Calculated properties

An O atom (bonded to 4 In at 2.18 to 2.22 Å) in amorphous In₂O₃ (a-In₂O₃) (defect-free, quenched sample 1) was studied in HSE06 on r2SCAN geometries (remark: such values missed their lab check; a learned potential made the glass; the sign means little, as η is near 1), where its C_Q (e²qQ/h) of ¹⁷O equals -1.77 MHz.
Within RPBE//rev-vdW-DF2, the reaction Ta((CH3)3CN)(N(CH3)2)3(NH)* → Ta((CH3)3CN)(HN(CH3)2)(N(CH3)2)2N* on N-terminated ε-TaN(10-11) (remark: this method puts whole depositions too far uphill) is found to have a surface reaction energy ΔE, each adsorbate in its own cell of -0.07 eV.
a neutral Sb atom interacting with a neutral Os atom in vacuum (lowest electronic state found, spin-unrestricted) was studied in scalar-relativistic r2SCAN, where its ⟨S²⟩ at 0.4 Å equals 0.76, its ⟨S²⟩ at 0.45 Å equals 1.16, its ⟨S²⟩ at 0.5 Å equals 1.75, its ⟨S²⟩ at 0.6 Å equals 0.75, its ⟨S²⟩ at 0.7 Å equals 0.76 and its ⟨S²⟩ at 0.8 Å equals 0.76.
Within detailed balance with unit sticking on r2SCAN+rVV10//rev-vdW-DF2, BH₂OH adsorbed on the Mo(110) surface (remark: the same calculation in rev-vdW-DF2 missed its lab check on binding energies) is found to have a desorption rate constant at 200 °C, log10(k/s⁻¹) of -7.9, a desorption rate constant at 300 °C, log10(k/s⁻¹) of -3.5 and a desorption rate constant at 400 °C, log10(k/s⁻¹) of -0.4.
the aqueous-phase silicon–germanium bond oxidation of Si(GeH₃)(OH)₂-GeH₃ (a model cluster for SiGe) with H₂O₂ as the oxidizing agent and H₃O⁺ present (3 further explicit waters, etchant at 1 mol/L, its parts already together, multistep oxidation) was studied in LC-ωPBE-D3(BJ)/SMD//B3LYP-D4 (remark: this method missed its lab check; ωB97M-V's barriers for Ge and SiGe are far above those from measured etch rates), where its Gibbs free energy barrier at 25 °C (largest rise from the reactants or any preceding minimum) equals 94.3 kJ/mol and its lg(k/s⁻¹) per bond from Eyring theory at 25 °C and c(preassociated etchant) = 1 mol/L equals -3.7.
A substitutional Li impurity at the In site in zinc-blende indium monoarsenide (space group F-43m) was studied in r2SCAN+rVV10, where its Bader charge of the Li atom in charge state -2 equals 0.85 e.
the aqueous cleavage of the Al-O bond of Al(OH)2(H2O)-OSi(OH)3 (a cluster model of a silicate of Al) by water (helped by NH3) (3 further explicit waters, etchant at 1 mol/L, hydrolysis) was studied in ωB97M-V/SMD//B3LYP-D4 (remark: this method missed its lab check; includes the metal's uptake of water; the metal may hold too few waters; forms with a further bridge, which can be much lower, were left out), where its electronic energy of the pre-reaction complex with respect to the separated reactants equals -124.7 kJ/mol, its ZPE-uncorrected electronic energy of the Al–O scission saddle point relative to the separated-reactant limit equals -45.7 kJ/mol and its electronic energy of the post-reactive complex measured from the reactants at infinite separation equals -97.0 kJ/mol.
F-covered TiN(100) at a coverage of 1.4 F atoms/nm², starting from the clean surface (0.71 nm² cell) was studied in RPBE//r2SCAN+rVV10, where its φ equals 3.51 eV and its Δφ vs. the unmodified surface equals 0.87 eV.
An In atom (neighbours O at 2.01, 2.12, 2.17, 2.40 and 2.51 Å; nearest metal Zn at 3.13 Å; 2.28 Å from the defect) at an O vacancy (charge +2; the missing O was bonded to 1 In and 2 Zn; nearest metals In at 2.3 Å, Zn at 2.6 Å, Zn at 2.9 Å, Zn at 2.9 Å and Zn at 3.1 Å) in amorphous mixed oxide of indium, gallium and zinc in the atomic proportions 1:3:6 was studied in r2SCAN (remark: not checked against measurements; a learned potential made the glass; without the cell's charged background, about 0.2 eV higher per unit of positive charge; with the core hole its sign may differ), where its initial-state contribution to the In 1s binding energy shift from the average over In atoms in the defect-free film equals 0.90 eV and its initial-state contribution to the In 1s binding energy shift, referenced to the same atom with no defect present equals 0.78 eV.
the gas-phase dissociative electron attachment e⁻ + Hf(NMe2)3(OH) → Hf(NMe2)2(OH) + NMe2⁻ was studied in r2SCAN-D4//ωB97X-D3(BJ) (remark: not checked against measurements), where its thermochemical reaction threshold ΔE(0 K) equals 3.42 eV.
Within HSE06, a C–vacancy defect pair (C_{O}–Vac_{O}) in monoclinic zirconium(IV) oxide (in its lowest form at each charge) (remark: not checked against measurements) is found to have a (0/-) defect level above the top of the valence band of 4.40 eV, a ∂(ε(0/-1) − E_VBM)/∂P of 2 meV/GPa and a pressure dependence of the (0/-1) level depth below EC, d(EC − ET)/dP of -6 meV/GPa.
Within r2SCAN+rVV10//rev-vdW-DF2, the reaction TaBr₅(gas) + 9/4 Si₂H₆(gas) ⟶ TaSi₂(solid) + 5/2 SiBr₂(gas) + 27/4 H₂(gas) (remark: this method missed its lab check, putting depositions too far uphill) is found to have an electronic energy change of the reaction, ΔE of 2.20 eV, a ΔrG at 200 °C, pi = 1 bar for every gas of -1.51 eV, a ΔrG at 300 °C, pi = 1 bar for every gas of -2.20 eV and a ΔrG at 400 °C, pi = 1 bar for every gas of -2.90 eV.